{"compound": "bcc Nb", "method": "DFT (PBE)", "density of states within about 0.2 eV of the Fermi level [states/eV per atom]": 1.540, "mean Fermi velocity [10⁵ m/s]": 5.520}
{"compound": "RuNiGeSi", "space_group": "P2₁, No. 4", "system": "+1% strain along [010], no Poisson relaxation", "method": "DFT (PBE)", "energy relative to the unstrained cell [meV/atom]": 1.006, "uniaxial stress, positive in tension [GPa]": 2.510}